| Crystal | System | Functional | Remark | Q$_{Bader}$ of Cu (ground state) [e] | net Bader charge of the core-ionized copper atom, core-hole charge included [e] | Initial-state Cu 2p3/2 CLS range over like atoms (max − min) [eV] |
|---|---|---|---|---|---|---|
| bare Cu(111) | surface Cu atom (bonded to H and 9 Cu; level with the adsorbate-free surface's top heavy atom; one of 2 alike) beside the adsorbed product of the step AlHMe2 → AlMe2* + H*, coverage 1.14 per nm² | r2SCAN on r2SCAN+rVV10 geometries | the product may have lower forms | 0.07 | 0.56 | 0.07 |